Calculated properties

* monoclinic Au3Cs3I3KRb2 (Cm, No. 8): PET-MAD-S 1.6 (machine-learned potential) GH 5.34 GPa, VRH-averaged elastic modulus E 13.50 GPa, νH 0.265, longitudinal acoustic velocity (polycrystalline average) 1.914 km/s, aggregate shear-wave velocity VS 1.082 km/s, θD from elastic constants 98.58 K
* orthorhombic BiGa2O8Sb (Immm, No. 71): DFT (PBEsol) GH 84.33 GPa, VRH-averaged elastic modulus E 218.9 GPa, νH 0.298, longitudinal acoustic velocity (polycrystalline average) 6.332 km/s, aggregate shear-wave velocity VS 3.399 km/s, θD from elastic constants 503.0 K
* cubic AuNaTe (F-43m, No. 216): DFT-LDA GH 24.57 GPa, VRH-averaged elastic modulus E 64.77 GPa, C11 84.08 GPa, C12 46.96 GPa, C44 29.64 GPa, νH 0.318
* rhombohedral AgBa2Fe (R3m, No. 160): MACE-MPA-0 (machine-learned potential) GH 6.93 GPa, VRH-averaged elastic modulus E 17.75 GPa, C11 39.05 GPa, C12 14.36 GPa, C13 5.09 GPa, C33 13.74 GPa
* monoclinic Ga4Nb3Pd4Zr (Cm, No. 8): PET-OMat-S (machine-learned potential) GH 54.19 GPa, VRH-averaged elastic modulus E 145.0 GPa, highest Gamma-point phonon wavenumber of the calculated cell 244.2 cm⁻¹, mixing energy relative to NbPdGa and ZrPdGa in the I4mm structure 1.647 meV atom⁻¹, νH 0.338, longitudinal acoustic velocity (polycrystalline average) 4.923 km/s
* monoclinic AlAs2In2N (Cm, No. 8): PET-OMAD-S (machine-learned potential) GH 35.05 GPa, VRH-averaged elastic modulus E 91.24 GPa, νH 0.301, estimated Vickers hardness (empirical correlation) 5.293 GPa, longitudinal acoustic velocity (polycrystalline average) 4.756 km/s, aggregate shear-wave velocity VS 2.536 km/s
* tetragonal Al2MgSe4 (I-42m, No. 121): PET-MAD-S 1.6 (machine-learned potential) GH 21.81 GPa, VRH-averaged elastic modulus E 55.48 GPa, C11 63.47 GPa, C12 44.46 GPa, C13 25.93 GPa, C33 53.07 GPa
* orthorhombic BaCa2O3 (Immm, No. 71): rigid-ion Morse (force field) GH 45.13 GPa, VRH-averaged elastic modulus E 115.1 GPa, νH 0.276, longitudinal acoustic velocity (polycrystalline average) 5.611 km/s, aggregate shear-wave velocity VS 3.123 km/s, θD from elastic constants 412.0 K
* monoclinic Li2MgTe4Th (P2/m, No. 10): DFT (PBEsol) GH 18.97 GPa, VRH-averaged elastic modulus E 48.22 GPa, νH 0.271, longitudinal acoustic velocity (polycrystalline average) 3.203 km/s, aggregate shear-wave velocity VS 1.794 km/s
* tetragonal Cl4FeLi (I-4, No. 82): PET-OMat-S (machine-learned potential) (remark: doubtful: it relaxed to a cell whose proportions differ from the given one's by over 8%) GH 3.13 GPa, VRH-averaged elastic modulus E 7.35 GPa, C11 7.28 GPa, C12 -0.39 GPa, C13 3.51 GPa, C33 8.69 GPa
* CoCu3 (R-3m): EAM (force field) GH 53.77 GPa, VRH-averaged elastic modulus E 142.3 GPa, C11 233.9 GPa, C12 99.90 GPa, C13 75.83 GPa, C33 239.1 GPa
* orthorhombic BaPb3S4 (Cmmm, No. 65): DFT (PBEsol) GH 28.42 GPa, VRH-averaged elastic modulus E 72.95 GPa, νH 0.283, longitudinal acoustic velocity (polycrystalline average) 3.725 km/s, aggregate shear-wave velocity VS 2.048 km/s